Simulation summary

formula	symmetry	case	method	strain energy per atom [meV/atom]	average in-plane stress (σ$_{xx}$ + σ$_{yy}$)/2 (tensile > 0) [GPa]
trigonal AsSbZn	P3m1, No. 156	-4.5% biaxial strain in the (0001) plane	PET-OMAD-S (machine-learned potential)	24.92	-4.282